DFT results

When triclinic Ti2Sn2Te3SSe4 in P1 is calculated with optB86b-vdW (remark: doubtful: it includes the strain energy of another functional's geometry), the E_mix (ref. TiSnS2Se2 and TiSnTe2Se2, both C2) is 2.866 meV per atom.